{"compound": "In-Ga-Bi compound In4GaBi3", "space_group": "C2/m", "method": "r²SCAN+rVV10", "interband ε2 (3 eV)": 7.3, "interband ε2 (5 eV)": 2.9}
{"compound": "Au-In-Sn compound Au6In2Sn", "space_group": "C2/m", "method": "DFT-r2SCAN", "interband ε2 (3 eV)": 11, "interband ε2 (5 eV)": 4.5}
{"compound": "Ti-W compound TiW3", "space_group": "Fm-3m", "method": "DFT-r2SCAN", "interband ε2 (3 eV)": 17, "interband ε2 (5 eV)": 20}
{"compound": "Mg2NiIr3Ge4", "space_group": "P-4m2", "method": "DFT-r2SCAN", "interband ε2 (3 eV)": 9.3, "interband ε2 (5 eV)": 6.3}